DFT results

CdSrH4F8 [F222]; TPSSh (remark: doubtful: it includes the strain energy of another functional's geometry); ΔE_mix vs. Fddd SrH2F4 and Fddd CdH2F4 2.305 meV per atom
(100)-oriented InRh3 surface [Pmmn], 6.8 Å thin film; r2SCAN; DOS within ~0.2 eV of E_F 1.216 states/eV per atom
zinc monoxide [P3m1], Cd substitutional on Zn (CdZn) (site 6 of 6), 1 out of 18; HSE06; calculated widest DOS gap near the Fermi level E_F 2.303 eV; calculated E_LUMO − E_HOMO 2.303 eV; vs measured: undoped ZnO (P63mc): band gap = 3.2 eV (300 K)
(010)-oriented AlScY2O6 surface [P21/c], 8.3 Å thin film; r2SCAN; specific surface energy 1.51 J/m²